Simulation summary

SnPbGe4Si10 [Amm2] (-0.75% equibiaxial strain in (010)) was studied in evGW@r²SCAN, where its calculated band gap equals 0.75 eV.
Within HSE06, Ca2HfTiO6 [I4/m] (at 1.5 GPa) is found to have a calculated band gap of 4.64 eV.
Within HSE06, NbW [I41/amd] is found to have a calculated band gap of 0.00 eV.
Within AM05, ZrRhAl5 [P4/mmm] is found to have a calculated band gap of 0.00 eV.
C16H28AgN2O2 [C2/c] was studied in HSE06+D3(BJ) (remark: doubtful: the cells may be in different spin or electronic states, so their differences needn't come from the stated change), where its calculated band gap equals 0.00 eV.
Within TPSS, Fe2Co2Ni [R3m] is found to have a calculated band gap of 0.00 eV.
NaLiBeGeSe4 [I-4] (-0.5% uniaxial strain along [001]) was studied in SCAN0, where its calculated band gap equals 3.94 eV.
Y3InS6 [Cmc21] (-2.25% uniaxial strain parallel to [100]) was studied in PBEsol, where its calculated band gap equals 1.68 eV.